Q: What does GGA-PBE give for a nanosheet of Ga₂In₂SSe₃ (biaxially strained in plane by +4.8%) (remark: doubtful)?
A: The E_vac − E_CBM is 5.10 eV.

Q: What does DFT-LDA give for a sheet of CdI2 (+2% biaxial strain in its plane)?
A: The E_vac − E_CBM is 4.07 eV.

Task: estimate the r²SCAN result for a sheet of PbO2.
Answer: E_vac − E_CBM 6.89 eV

Task: estimate the GGA-PBEsol result for a nanosheet of InTe (cell parameters taken from InSe).
Answer: E_vac − E_CBM 3.83 eV